DFT results

Formula & Space group & Case & Method & Remark & Cell spin magnetic moment [μ_B] & Maximum atom-resolved spin moment [μ_B] \\
\hline
INaO$_{4}$ & No. 15 & O-site N, 1 in every 16 substituted & PBEsol & doubtful: it relaxed to a cell whose proportions differ from the given one's by over 8% & 1 & 0.557 \\
Bi$_{2}$MnSe$_{2}$Te$_{2}$ & No. 1 & Se-site As (next to 3 Bi), 1 in every 8 substituted & PBE+D3(BJ) & doubtful: the moment doesn't fit the electron count, so bands are partly filled on this k-mesh & 0.666 & 4.094 \\